{"compound": "Ga3InPSb3", "space_group": "R3m", "system": "tin incorporated on the gallium sublattice (Sn_Ga), 1 in 12", "method": "HSE06", "calculated largest spacing between adjacent energy levels near the Fermi level [eV]": 0.273, "calculated HOMO-LUMO energy gap ΔE_HL [eV]": 0.000}
{"compound": "gallium telluride (Ga7Te10)", "space_group": "R32", "system": "aluminum incorporated on the gallium sublattice (Al_Ga) (site 1 of 3), 1 in 14", "method": "LDA", "calculated largest spacing between adjacent energy levels near the Fermi level [eV]": 0.769, "calculated HOMO-LUMO energy gap ΔE_HL [eV]": 0.769}